DFT results

Q: What does r2SCAN+rVV10 give for Al<sub>2</sub>O<sub>12</sub>Si<sub>4</sub> (space group P-1)?
A: The electron effective mass m<sub>e</sub>* (28° off the b-axis) is 7.7 m_e, the electron effective mass at 45° from the c axis is 10 m_e and the electron effective mass at 38° from the normal to the ab plane is 20 m_e.

Task: estimate the r2SCAN+rVV10 result for F<sub>2</sub>OTl<sub>4</sub> (space group I-42m).
Answer: average partial charge on thallium by Bader partitioning 0.70 e, average partial charge on oxygen by Bader partitioning -1.17 e and average partial charge on fluorine by Bader partitioning -0.81 e

Task: estimate the r2SCAN+rVV10 result for MgSn4Se5 (space group R-3m).
Answer: formation energy per atom -0.61 eV atom⁻¹

Q: What does r2SCAN+SOC give for the yttrium indium oxide Y<sub>3</sub>In<sub>5</sub>O<sub>12</sub> (space group Ia-3d)?
A: The valence-band spin-splitting energy is 0.00 meV, the valence-band spin-splitting coefficient α is 0.00 eV Å, the SOC-induced conduction-band spin splitting is 0.00 meV and the spin-splitting strength α in the conduction band is 0.00 eV Å.

Q: What does r2SCAN shifted to the HSE06 gap give for TlAgF5 (space group Immm)?
A: The n<sub>a</sub>(589 nm) is 1.97, the real part of the refractive index for E ∥ b at 589 nm is 1.73 and the RI at 589 nm (along c) is 2.10.

Q: What does r2SCAN give for the lanthanum rhenium oxide La<sub>4</sub>Re<sub>6</sub>O<sub>19</sub> (space group I23)?
A: The maximum spin moment within an atomic sphere is 0.37 μB and the energy difference E<sub>non</sub>-AM − E<sub>AM</sub> between the most stable non-altermagnetic and altermagnetic orders is -1.0 meV per magnetic atom.

Task: estimate the r2SCAN+rVV10 shifted to the HSE06 gap result for the potassium sodium thallium iodide KNaTl<sub>2</sub>I<sub>4</sub> (space group P2/m).
Answer: long-wavelength index of refraction 2.07, ε<sub>∞</sub> 4.27, refractive index at a wavelength of 589 nm 2.16, Δn (long-wavelength limit) 0.030, birefringence value (Δn) at λ = 589 nm 0.037 and constringence 15

Task: estimate the r2SCAN+rVV10 result for ordered Zr<sub>0.5</sub>Ti<sub>0.5</sub>Te<sub>2</sub> (space group C2/m).
Answer: DOS at the Fermi level (SOC included) 0.33 per eV per atom

Q: What does r2SCAN+rVV10 give for CsTlAg2Br4 (space group I222)?
A: The electron density-of-states effective mass is 1.4 m_e, the effective density of states for electrons at T = 300 K is 4.4e+19 cm⁻³, the gap to the next-higher conduction band is 1.42 eV, the hole eff. mass is 0.74 m_e, the hole DOS effective mass is 0.85 m_e and the effective density of states in the valence band at 300 K is 2e+19 cm⁻³.

Task: estimate the r2SCAN+rVV10 result for the europium zinc antimonide EuZnSb<sub>2</sub> (space group P4/nmm).
Answer: N_5d(E<sub>F</sub>) of Eu in states/(eV·Eu atom) 0.10, N_4f(E<sub>F</sub>) of Eu in states/(eV·Eu atom) 0.90, N_3d(E<sub>F</sub>) of Zn in states/(eV·Zn atom) 0.003, N_5s(E<sub>F</sub>) of Sb in states/(eV·Sb atom) 0.011 and N_5p(E<sub>F</sub>) of Sb in states/(eV·Sb atom) 0.13

Task: estimate the r2SCAN result for La<sub>3</sub>Rh<sub>2</sub>Ga<sub>9</sub> intermetallic (space group Immm).
Answer: interband imaginary permittivity ε″ at 0.5 eV 39, interband imaginary permittivity ε″ at 0.75 eV 27, interband imaginary permittivity ε″ at 1 eV 35, interband imaginary permittivity ε″ at 1.25 eV 36, interband imaginary permittivity ε″ at 1.5 eV 35 and interband imaginary permittivity ε″ at 2 eV 25

Task: estimate the r2SCAN result for Ba<sub>6</sub>SrIn<sub>2</sub> intermetallic (space group C2/m).
Answer: C46 -1.1 GPa

Q: What does r2SCAN give for F<sub>4</sub>HK<sub>5</sub> (space group R-3m)?
A: The formation energy per atom is -2.40 eV atom⁻¹.

Task: estimate the r2SCAN result for YAg<sub>3</sub>In<sub>2</sub> intermetallic (space group C2/m).
Answer: 4d-projected electron count per Y site in the occupied bands 2.0, occupied Y 4d band center relative to the Fermi level -2.08 eV, 4d-projected electron count per Ag site in the occupied bands 9.8, occupied Ag 4d band center relative to the Fermi level -5.14 eV, 5s-projected electron count per In site in the occupied bands 1.2 and occupied In 5s band center relative to the Fermi level -6.00 eV

Task: estimate the r2SCAN result for the calcium magnesium scandium selenide Ca<sub>2</sub>MgScSe<sub>4</sub> (space group P2/m).
Answer: reflectance at a wavelength of 450 nm 16 %, reflectance at a wavelength of 550 nm 13 %, reflectance at a wavelength of 633 nm 10 % and reflectance at a wavelength of 650 nm 10 %

Task: estimate the r2SCAN+U shifted to the HSE06 gap result for CoN<sub>4</sub>Na<sub>2</sub>O<sub>12</sub> (space group P2<sub>1</sub>/c).
Answer: E<sub>onset</sub> (direct absorption, α = 1/μm) 5.29 eV, calculated E<sub>onset</sub> − E<sub>g</sub> 0.22 eV, E<sub>onset</sub> (direct absorption, α = 10/μm) 5.51 eV, optical absorption coefficient for vertical transitions at a wavelength of 589 nm 0.00 per μm and ideal solar cell efficiency η (thickness L = 0.5 μm, direct absorption) 0.0 %

Q: What does r2SCAN shifted to the HSE06 gap give for Ba<sub>2</sub>CoCu<sub>2</sub>O<sub>2</sub>S<sub>2</sub> (space group I4/mmm)?
A: The calculated E<sub>onset</sub> − E<sub>g</sub> is 0.08 eV, the E<sub>onset</sub> (direct absorption, α = 10/μm) is 3.01 eV, the optical absorption coefficient for vertical transitions at a wavelength of 589 nm is 0.00 per μm and the ideal solar cell efficiency η (thickness L = 0.5 μm, direct absorption) is 10.6 %.

Task: estimate the r2SCAN result for VPt5Ge (space group P4/mmm).
Answer: average interband dielectric loss factor ε″ over the 800–2500 nm band 30

Task: estimate the r2SCAN+U+rVV10 shifted to the HSE06 gap result for Cl<sub>6</sub>CsNiSb (space group P312).
Answer: E<sub>onset</sub> (direct absorption, α = 1/μm) 4.53 eV, calculated E<sub>onset</sub> − E<sub>g</sub> 1.09 eV, E<sub>onset</sub> (direct absorption, α = 10/μm) 4.66 eV, optical absorption coefficient for vertical transitions at a wavelength of 589 nm 0.00 per μm and ideal solar cell efficiency η (thickness L = 0.5 μm, direct absorption) 0.3 %

Q: What does r2SCAN give for the strontium copper silicide SrCuSi<sub>2</sub> (space group P2<sub>1</sub>/m)?
A: The average QTAIM atomic volume of Sr is 17.7 Å^3, the average QTAIM atomic volume of Cu is 15.9 Å^3 and the average QTAIM atomic volume of Si is 21.7 Å^3.

Task: estimate the r2SCAN result for TmAc2ScS6 (space group P21/c).
Answer: electron density-of-states effective mass 1.2 m_e, effective density of states for electrons at T = 300 K 3.3e+19 cm⁻³, gap to the next-higher conduction band 0.05 eV, hole eff. mass 0.65 m_e, hole DOS effective mass 0.75 m_e and effective density of states in the valence band at 300 K 1.6e+19 cm⁻³

Task: estimate the r2SCAN+rVV10 result for the barium scandium antimonide BaSc<sub>2</sub>Sb<sub>2</sub> (space group I4/mmm).
Answer: 5p-projected electron count per Sb site in the occupied bands 4.3 and occupied Sb 5p band center relative to the Fermi level -2.74 eV

Q: What does r2SCAN+rVV10 shifted to the HSE06 gap give for Cs4As2O5 (space group Cm)?
A: The E<sub>onset</sub> (direct absorption, α = 1/μm) is 3.92 eV, the calculated E<sub>onset</sub> − E<sub>g</sub> is 0.04 eV, the E<sub>onset</sub> (direct absorption, α = 10/μm) is 4.28 eV, the optical absorption coefficient for vertical transitions at a wavelength of 589 nm is 0.00 per μm and the ideal solar cell efficiency η (thickness L = 0.5 μm, direct absorption) is 0.1 %.

Q: What does r2SCAN give for Sr<sub>2</sub>GaSn intermetallic (space group P2<sub>1</sub>/m)?
A: The average QTAIM atomic volume of Sr is 22.9 Å^3, the average QTAIM atomic volume of Ga is 39.0 Å^3 and the average QTAIM atomic volume of Sn is 47.2 Å^3.